DFT results

Within HSE06, a regular As–As bond with a single additional S atom, near the Al$_2$O$_3$/As-terminated In$_{0.5}$Ga$_{0.5}$As(001) interface (interface 1 (Al$_2$O$_3$ on the upper As-terminated In$_{0.5}$Ga$_{0.5}$As(001) face), 1.2 Å into the In$_{0.5}$Ga$_{0.5}$As) (remark: one site in one model; the passivant doesn't stay bonded at the defect) is found to have a M$_{tot}$ (spin) for charge state 0 of 0.00 μB, a closest-neighbor bond length of the S atom, to Al, charge state 0 of 2.332 Å and an IAO charge on the sulfur atom (q = 0) of -0.36 e. Within harmonic transition-state theory on RPBE//rev-vdW-DF2, the ligand dissociation step AlH$_2$(Me-amd)(ad) → AlH$_2$(ad) + Me-amd(ad) on the Al/Ru-terminated (110) face of RuAl (Me-amd: N,N'-dimethylacetamidinate) (remark: only an estimate, as no saddle converged; further bonds break past the saddle) is found to have a log10(k$_f$/s⁻¹) at 200 °C of -19.3, a log10(k$_f$/s⁻¹) at 300 °C of -14.2, a log10(k$_f$/s⁻¹) at 400 °C of -10.7, a log₁₀(k_−1/s⁻¹), reverse step, per site with θ = 1 for each reacting adsorbate, T = 300 °C of -0.1 and a log10 of the reactive sticking probability at 300 °C of -5.0. Co at an interstitial site in rhombohedral LaAlO$_3$ was studied in HSE06 (remark: a lower state may be missing; this method missed its lab check on levels), where its emission linewidth at room temperature for electron capture by the +2 charge state equals 0.70 eV. A Mg–Sr defect pair (Mg$_{Hf}$–Sr$_{Hf}$) in ordered Hf$_{0.5}$Zr$_{0.5}$O$_2$ [Pc, No. 7] (polar orthorhombic phase, Hf and Zr in alternate (001) planes, charge -1, spin 1/2, about C1 symmetry, nucleus: Sr with 7 O at 2.32 to 2.49 Å, part of the defect, 3.2 Å from the atom with the most spin) was studied in DD-PBE0 on HSE06 geometries (remark: this charge is never the stable one), where its Voronoi atomic spin population ρ equals 0.010 electrons. Within rev-vdW-DF2, the band of the Si-Ge stretch of GeH3 bonded to Si (mixed with the motion of the slab's own bonds; one mode per cell) at the reacting site after the step GeH4(g) → GeH3* + H* (at the two atoms of one dimer (bare Si and bare Sn)) on bare silicon (001) surface with a 2×1 reconstruction (supercell cross-section 2.4 nm²) (remark: the product may have lower forms) is found to have a ⟨d⟩ of the stretching bonds of 2.391 Å. Within HSE06 ΔSCF on r2SCAN+rVV10 geometries, a surface In atom (bonded to 4 O, and to Cl of the adsorbate; 1.6 Å below the adsorbate-free surface's top heavy atom) beside reacted HfCl4 (split into Cl3Hf (on In and O) and Cl (on In)) on hydroxylated cubic bixbyite In$_2$O$_3$(111) (3.4 bridging OH/nm²) (coverage = 0.56/nm2) (remark: its lab check passed, but had no case like this; its calibration, in a metal, may not carry over; other products may be lower) is found to have an In 3d5/2 BE (vs. E$_{vac}$ of the adsorbate-free surface, one-point calibration to experiment) of 448.80 eV. the reaction Ru(dmbd)(CO)3* + O* → Ru(CH3C(CH2)C(CH2)CH2)(CO)3* + OH* on Ru(10-15) (dmbd: 2,3-dimethylbutadiene) was studied in harmonic transition-state theory on optB88-vdW//rev-vdW-DF2 (remark: the same calculation in rev-vdW-DF2 missed its lab check on barriers), where its log10(k$_f$/s⁻¹) at 200 °C, per site at unit coverages equals -3.6, its log10(k$_f$/s⁻¹) at 300 °C, per site at unit coverages equals -0.7, its log10(k$_f$/s⁻¹) at 400 °C, per site at unit coverages equals 1.3 and its log₁₀(k_−1/s⁻¹), reverse step, per site with θ = 1 for each reacting adsorbate, T = 300 °C equals 1.5. the gas-phase dissociation TiCl3(hmds) → TiCl2(hmds) + Cl (hmds: bis(trimethylsilyl)amido) was studied in B2GP-PLYP-D3(BJ)//ωB97X-D3(BJ) (remark: not checked against measurements), where its 0 K bond dissociation energy equals 4.17 eV. Interstitial Mo in wurtzite GaN [P63mc] (charge +2, spin 1, about Cs symmetry, nucleus: Ga with 4 N at 1.83 to 2.06 Å and 1 Mo at 2.43 Å, 2.43 Å from the atom with the most spin, mean of 2 alike) was studied in HSE06 (remark: the isotropic part lacks core polarization), where its ⁶⁹Ga isotropic hyperfine coupling equals -30.5 MHz and its axial hyperfine coupling constant b of ⁶⁹Ga (with A∥ = a + 2b) equals 4.36 MHz. Si_C near the 4H-SiC(0001)/Al$_2$O$_3$ interface (3.2 Å inside 4H-SiC from interface 2, where its C face (000$\bar{1}$) meets Al$_2$O$_3$, site bonded to 4 Si) was studied in HSE06 (remark: one site in one model; this method missed its lab check; includes rebonding), where its mass-weighted structural difference between the equilibrium geometries in charge states 0 and -2 equals 12.2 amu^½ Å. Within r2SCAN+rVV10, a zero-bias junction of FE Hf$_{0.5}$Zr$_{0.5}$O$_2$(001) (Pca2_1) with V-terminated VN(111) on both sides (8 cation planes thick, ordered alloy, rock-salt VN strained to fit the film, abrupt single-domain model, polarization counted from cubic fluorite, polarized from bottom to top, with one O moved from the film's outermost layer into the electrode at the top interface, one per 79 Å², neutral cell, planes counted from the interface that the polarization points away from) (remark: not checked against measurements; an electrode reconstructed; the vacancy moved or changed its form; the defect may be spread over several sites) is found to have a change in band position relative to the Fermi level in cation plane 7 on introducing the defect of 0.02 eV and a change in band position relative to the Fermi level in cation plane 8 on introducing the defect of -0.03 eV. One impact of a neutral 25 eV Xe atom on O/Mo(110) (2×1), θ = 0.5 ML, threefold-hollow adsorption (normally incident, aim offset 0.1 Å from the highest Mo atom, line passing O (1.1 Å above the top) at 1.77 Å and O (1.1 Å above the top) at 1.78 Å, slab 0 K, depth origin at the host's highest atom, increasing downward, negative above) was studied in r2SCAN molecular dynamics (remark: one trajectory, not a mean), where its projectile d$_{NN}$ (t = 73.3 fs) equals 2.68 Å, its projectile d$_{NN}$ (t = 115.2 fs) equals 2.59 Å, its projectile d$_{NN}$ (t = 199.2 fs) equals 2.94 Å, its projectile d$_{NN}$ (t = 282.2 fs) equals 3.45 Å, its projectile d$_{NN}$ (t = 360.2 fs) equals 3.84 Å and its projectile d$_{NN}$ (t = 444.2 fs) equals 4.59 Å. Vacancy-assisted Be migration in IrO$_2$ [P4$_2$/mnm, No. 136] (on the Ir sublattice, in a pair with one Ir vacancy) was studied in RPBE on r2SCAN geometries (remark: not checked against measurements; a structure wasn't relaxed in its final electronic state), where its impurity–vacancy binding energy (positive if attractive) equals 0.02 eV. An O atom (bonded to 2 Ga and 2 Zn; to 2 Ga and 1 Zn without the defect; 2.33 Å from the defect) at an O vacancy holding two H (charge +2; as one H on metal and a hydroxyl; the missing O was bonded to 1 Ga and 3 Zn; nearest metals Ga at 1.8 Å, Zn at 1.9 Å, Zn at 2.5 Å, Ga at 3.2 Å and Zn at 3.2 Å) in a-Ga-Zn-O (cation ratio Ga:Zn = 1:5) was studied in r2SCAN (remark: such values missed their lab check; a learned potential made the glass), where its ¹⁷O quadrupolar coupling constant C_Q equals -3.78 MHz and its quadrupole asymmetry parameter η equals 0.51. A Sr–Li defect pair (Sr$_{Hf}$–Li$_{i}$) in monoclinic HfO$_2$ (charge 0, spin 1/2, about C1 symmetry, nucleus: O with 1 Li at 2.01 Å, 2 Hf at 2.02 to 2.10 Å, 1 O at 2.11 Å and 1 Sr at 2.46 Å, 2.11 Å from the atom with the most spin) was studied in r2SCAN on HSE06 geometries (remark: this charge is never the stable one), where its nuclear quadrupole coupling constant of ¹⁷O equals -6.07 MHz and its Voronoi atomic spin population ρ equals 0.418 electrons. atomic Ta adsorbed on Si-terminated TaSi2(10-12) precovered with 15.7 Si per nm² (1.53 nm² cell) was studied in RPBE//rev-vdW-DF2 (remark: the same calculation in rev-vdW-DF2 missed its lab check on clean surfaces; the surface itself rearranges; the layer rearranges into a lower form than its reference; an adsorbed state may be short-lived; the layer is metastable), where its formation energy against Ta(s) equals 0.04 eV and its coverage-induced change in adsorption energy from the clean surface (positive if weaker) equals -0.70 eV.